Computed values

With CCSD(T)//ωB97X-D3(BJ), we obtain for the gas-phase ion-pair formation e⁻ + SnMe2(NMe2) → SnMe2⁻ + NMe2⁺ (rearranged) + e⁻ (remark: not checked against measurements) a thermochemical threshold energy at 0 K of 6.59 eV.
Calculations on interstitial H near the interface of amorphous SiO2 on monolayer MoS2 (0.4 Å into the monolayer MoS2 from interface 1, bonded to 1 O at charge +1, bonded to 1 H at charge -1) with HISS (remark: one site in one model; a metastable level in HSE06; includes a wider rearrangement of the stack; its depth differs with its charge; the same calculation in HSE06 missed its lab check) yield a transition level above valence band of monolayer MoS2 (+1/0) of 1.77 eV.